First-principles data

According to harmonic transition-state theory on r2SCAN+rVV10//rev-vdW-DF2, MoOCl3* dissociation to MoOCl2* + Cl* at the (111) surface of molybdenum (remark: the same calculation in rev-vdW-DF2 missed its lab check on barriers; it probably has a faster way to split; no saddle, as the path falls straight to the products; a reactant or product has no intact minimum; further bonds break past the saddle) has a log10 of the reverse rate constant in s⁻¹ at 300 °C, per site at unit coverages of 3.4.